compound & symmetry & theory & hole effective mass (harmonic mean over directions) [m_0] & shear modulus (VRH average) [GPa] & polycrystalline Young's modulus (Hill) [GPa] & C11 [GPa] & C12 [GPa] \\
\hline
Rb₂MgCl₂Br₂ & I4/mmm & LDA & 1.614 & 9.85 & 26.36 & 55.12 & 16.79 \\